MoO$_{2}$Br$_{2}$* → MoO$_{2}$Br* + Br* on Mo(321) precovered with 7.2 CO/nm², A = 1.11 nm² / harmonic transition-state theory on rev-vdW-DF2 (remark: this method missed its lab check on clean surfaces' barriers; the layer rearranges into a higher form than its reference, and a lower one may exist; it may split as it lands; the saddle has no imaginary mode on a rigid slab; may be too fast, as any rise to the separated fragments isn't counted) / log10 of the forward rate constant in s⁻¹ (200 °C) 7.0 / log10 of the forward rate constant in s⁻¹ (300 °C) 8.0 / log10 of the forward rate constant in s⁻¹ (400 °C) 8.7
reaction Ru(EtCp)2* → Ru(cyclo[C(CH2CH3)CCHCHCH])(EtCp)* + H* on Ru(10-15) precovered with 11.8 H per nm², A = 1.69 nm² / harmonic transition-state theory on r2SCAN+rVV10//rev-vdW-DF2 (remark: the same calculation in rev-vdW-DF2 missed its lab check on clean surfaces' barriers; an adsorbate's ring lies on the surface, and has nearly left its metal; an adsorbed state may be short-lived; may be too fast, as any rise to the separated fragments isn't counted) / log10 of the forward rate constant in s⁻¹ (200 °C) 4.6 / log10 of the forward rate constant in s⁻¹ (300 °C) 6.1 / log10 of the forward rate constant in s⁻¹ (400 °C) 7.3
dissociation of adsorbed SiCl2CH3 into adsorbed SiClCH3 and Cl on the Co/Si-terminated CoSi2(110) surface / harmonic transition-state theory on rev-vdW-DF2 (remark: this method missed its lab check on barriers) / log10 of the forward rate constant in s⁻¹ (200 °C) 10.0 / log10 of the forward rate constant in s⁻¹ (300 °C) 10.4 / log10 of the forward rate constant in s⁻¹ (400 °C) 10.7 / log10 of the backward rate constant in s⁻¹ (300 °C, per site at unit coverages) 10.5
reaction Rh(acac)(cod)* + O* → Rh(cyclo[CH2CH2CHCHCH2CHCHCH])(acac)* + OH* on Rh(111) precovered with 5.1 O per nm², 1.57 nm² cell, acac: acetylacetonate, cod: 1,5-cyclooctadiene / harmonic transition-state theory on r2SCAN+rVV10//rev-vdW-DF2 (remark: the same calculation in rev-vdW-DF2 missed its lab check on clean surfaces' barriers; the slab's lower magnetic state isn't used; may be too fast, as any rise to the separated fragments isn't counted) / log10 of the forward rate constant in s⁻¹ (200 °C, per site at unit coverages) -0.3 / log10 of the forward rate constant in s⁻¹ (300 °C, per site at unit coverages) 2.0 / log10 of the forward rate constant in s⁻¹ (400 °C, per site at unit coverages) 3.6